Computed values

Cs3Nb2Cl9 in P63/mmc, (10-11) surface, ending in Cl over Cs / r²SCAN+rVV10 / surface relaxation Δz of the outer Cl atoms (relative to the slab center, outward positive) -0.06 Å
CaPt4Au in F-43m, (110) surface, ending in half a plane of Pt over CaPt2Au / r2SCAN / surface relaxation Δz of the outer Pt atoms (relative to the slab center, outward positive) -0.07 Å
orthorhombic Ca₂SbF(110) in Cmce, orthorhombic, top layer Sb, then Ca / r²SCAN+rVV10 / surface relaxation Δz of the outer Sb atoms (relative to the slab center, outward positive) 0.06 Å
tetragonal BaNd₂PtO₅(100) in P4/mbm, tetragonal, top layer Nd, then 2 O / r2SCAN / surface relaxation Δz of the outer Nd atoms (relative to the slab center, outward positive) -0.21 Å
orthorhombic TaNbB(001) in Cmcm, orthorhombic, top layer TaNbB, then TaNbB / r2SCAN / surface relaxation Δz of the outer Ta atoms (relative to the slab center, outward positive) -0.09 Å / surface relaxation Δz of the outer Nb atoms (relative to the slab center, outward positive) -0.09 Å / surface relaxation Δz of the outer B atoms (relative to the slab center, outward positive) -0.19 Å
C40 titanium disilicide(0001), top layer TiSi₂, then TiSi₂ / r2SCAN / surface relaxation Δz of the outer Ti atoms (relative to the slab center, outward positive) 0.02 Å / surface relaxation Δz of the outer Si atoms (relative to the slab center, outward positive) -0.05 Å
Y4GeN3 in P63/mmc, (21-30) surface, ending in Ge (out of Y2GeN2) over 2 Y (out of Y4N2), 2 N (out of Y2GeN2), Y2Ge (out of Y2GeN2), Y2N2 (out of Y4N2), Y2N2 (out of Y2GeN2) and Y2GeN2 / r2SCAN / surface relaxation Δz of the outer Ge atoms (relative to the slab center, outward positive) -0.67 Å
CaFe2O4-type BaDy₂S₄(001), top layer S, then BaS / r²SCAN+rVV10 / surface relaxation Δz of the outer S atoms (relative to the slab center, outward positive) -0.10 Å
trigonal SrIrTeO₆(0001) in P312, trigonal, top layer half a layer of Sr, then 3 O / r2SCAN / surface relaxation Δz of the outer Sr atoms (relative to the slab center, outward positive) -0.47 Å
hexagonal La₂Fe₂I(101̄4) in P6₃/mmc, hexagonal, top layer Fe₂I, then 2 La / r²SCAN+rVV10 / surface relaxation Δz of the outer Fe atoms (relative to the slab center, outward positive) -0.20 Å / surface relaxation Δz of the outer I atoms (relative to the slab center, outward positive) 0.09 Å
orthorhombic Ba₂TaO₅(101) in Pnma, orthorhombic, top layer 2 O, then Ba / r2SCAN / surface relaxation Δz of the outer O atoms (relative to the slab center, outward positive) -0.12 Å
triclinic SnSO₄ (tin(II) sulfate) in P1̄, triclinic, (011) slab, top layer Sn, then 2 O / r²SCAN+rVV10 / surface relaxation Δz of the outer Sn atoms (relative to the slab center, outward positive) -0.33 Å
tetragonal PtCu₄(101) in I4/m, tetragonal, top layer Cu, then Cu and Pt / r2SCAN / surface relaxation Δz of the outer Cu atoms (relative to the slab center, outward positive) -0.22 Å
tetragonal Y₂Be₂GeO₇(101) in P4̄2₁m, tetragonal, top layer BeO (out of BeO₂), then O (out of BeO₂) and YO / r2SCAN / surface relaxation Δz of the outer O atoms (relative to the slab center, outward positive) 0.05 Å / surface relaxation Δz of the outer Be atoms (relative to the slab center, outward positive) -0.16 Å
triclinic BaS₂O₇ (barium disulfate) in P1̄, triclinic, (011̄) slab, top layer O, then S and 2 O / r2SCAN / surface relaxation Δz of the outer O atoms (relative to the slab center, outward positive) -0.01 Å
Zr3Zn in Pm-3n, (211) surface, ending in Zr over ZrZn / r2SCAN / surface relaxation Δz of the outer Zr atoms (relative to the slab center, outward positive) -0.21 Å